With DFT-r2SCAN, we obtain for Nb₃Mo₂ (I4/mmm, #139) an imaginary dielectric function ε2 (interband only) at 0.5 eV of 75, an imaginary dielectric function ε2 (interband only) at 0.75 eV of 40, an imaginary dielectric function ε2 (interband only) at 1 eV of 26, an imaginary dielectric function ε2 (interband only) at 1.25 eV of 24, an imaginary dielectric function ε2 (interband only) at 1.5 eV of 29 and an imaginary dielectric function ε2 (interband only) at 2 eV of 27. Calculations on Nb₃V₃Ir₂ (Pmm2, #25) with DFT-r2SCAN yield an imaginary dielectric function ε2 (interband only) at 3 eV of 18 and an imaginary dielectric function ε2 (interband only) at 5 eV of 13.